β-Ga2O3 (010) surface without adsorbates, surface Ga atom (bonded to 3 O, and to Cl of the adsorbate; level with the adsorbate-free surface's top heavy atom) beside intact adsorbed MoO2Cl2, coverage 0.73 per nm²
functional: r²SCAN ΔSCF on r²SCAN+rVV10 geometries
remark: its lab check passed, but had no case like this; the surface is metastable, as it has a lower form; at best metastable, as a reacted form is lower
Ga 2p3/2 binding energy shift relative to the substrate peak: 0.06 eV
initial-state contribution to the Ga 2p3/2 core-level shift relative to the substrate peak: 0.17 eV
Ga 2p3/2 XPS shift due to final-state effects, measured from the substrate's own peak: -0.11 eV